DFT results

We ran LDA on NbTaGe [I4/mmm] (remark: doubtful: it includes the strain energy of another functional's geometry) and found that its formation enthalpy is -0.35 eV/atom.
We ran r2SCAN on Hg3CdS2Se2 [Cmm2] and found that its formation enthalpy is -0.35 eV/atom.
We ran r2SCAN on KDyTe2 [R-3m] and found that its formation enthalpy is -1.61 eV/atom.
When Sc4SiGeS2 [Cmmm] is calculated with PET-MAD-S 1.6 (machine-learned potential), the formation enthalpy is -1.47 eV/atom.
We ran r2SCAN on LaY2Co4Sn2 [C2/m] and found that its formation enthalpy is -0.33 eV/atom.
We ran r2SCAN on Sc2InGa2N5 [R3m] and found that its formation enthalpy is -0.91 eV/atom.
We ran TM on Zr3S2Se2Te2 [P-3m1] (P-3m1-ordered, unlike-pair fraction 17%) (remark: doubtful: it includes the strain energy of another functional's geometry) and found that its formation enthalpy is -1.33 eV/atom.
We ran r2SCAN on MnCu4ZnAlGa [P4/mmm] (remark: doubtful: it includes the strain energy of another functional's geometry) and found that its formation enthalpy is -0.14 eV/atom.